Calculations on Ag on Hf's site in monoclinic HfO2 (P21/c) (charge -2, spin 1/2, about C1 symmetry, nucleus: Hf with 7 O at 1.97 to 2.25 Å, 3.82 Å from the atom with the most spin) with HSE06 yield a Voronoi atomic spin population ρ of 0.006 electrons and an atomic d spin population ρ$_{d}$ (PAW sphere) of 0.007 electrons.